First-principles data

Task: estimate the r²SCAN result for NdCuSn3 (I4mm) (remark: not the ground state).
Answer: net moment 0.72 μB per atom

Task: estimate the PBEsol result for V4N (Pm-3m).
Answer: volume 11.7 Å³ per atom

Q: What does LDA+SOC give for Fe2Si (P-3m1)?
A: The net moment is 0.64 μB per atom.

Task: estimate the r²SCAN result for ordered La4WTe2Se0.5S0.5 (C2/m) (on the lattice of La8Sb2Te4SeS).
Answer: bulk modulus 49 GPa